Simulation summary

According to DFT (r2SCAN), La2Pd15Ag2 (space group R-3m) has a magnetic moment of 0.00 μB/atom.
At the DFT (r2SCAN) level, Cd₆Cu (space group Cmcm) shows a magnetic moment of 0.00 μB/atom.
According to r²SCAN+rVV10, AgLiSiF₆ (space group P3̄1c) has a mass density of 3.93 g/cm3, an energy relative to competing phases of 21 meV atom⁻¹ and an E_coh per atom of 4.59 eV/atom.
At the r²SCAN+rVV10 level, chalcopyrite CaGeN₂ shows a shear modulus G of 55 GPa and an E-modulus of 145 GPa.
According to PET-MAD, by classical dynamics at 300 K, Ti5Si4 (space group P41212) (temperature: 1600) has a linear CTE at room temperature (MD, universal potential) of 9.6 ppm/°C.
According to DFT (r2SCAN), Mg5In2Se8 (space group P-3m1) has a r2SCAN electronic dielectric constant of 6.10.
At the hybrid DFT (HSE06) level, Ag₃P₂O₇ (space group Imma) shows a theoretical min. direct gap of 1.27 eV and a theoretical band gap with SOC of 1.27 eV.
At the RPBE level, Ta₂Sr₄O₉ (space group P3̄c1) (compare: structure) shows a volume calculated with the RPBE functional of 16.18 Å³ per atom and an E_form (GGA-RPBE) of -2.815 eV/atom.
According to r²SCAN+rVV10, Al₅La (space group P6/mmm) has a shear modulus G of 38 GPa and an E-modulus of 98 GPa.
According to DFT (r2SCAN), a (0001)-oriented surface of Al₃ZnZr₂ (space group R3̄m) has an E_surf of 1.87 J m-2.
At the DFT (r2SCAN) level, Nb₂HfC₂ (space group R3̄m) shows a minimum plasma energy ħω_p over all directions of 3.54 eV, a maximum directional plasma frequency ωp,max of 3.94 eV, a plasma energy along the a direction of 3.94 eV, an ωp,b of 3.94 eV, a ħω_p,c of 3.54 eV and a root-mean-square band velocity at EF of 5.90 10⁵ m/s.
At the DFT (r2SCAN) level, Cd₅Sc (space group Cmmm) shows a theoretical E_gap of 0.00 eV.